We ran r²SCAN on Mg3Sr2Si4 in C2/m and found that its distance between nearest silicon atoms is 2.40 angstrom, its closest Mg–Si contact distance is 2.69 angstrom and its closest Sr–Si contact distance is 3.25 angstrom. When Al8Mg3La in P3m1 is calculated with r²SCAN, the shear elastic modulus is 32.6 GPa, the Young's modulus is 84.4 GPa, the lateral contraction ratio ν is 0.29, the D_calc is 3.04 g cm⁻³, the K is 68.2 GPa and the universal anisotropy is 0.11.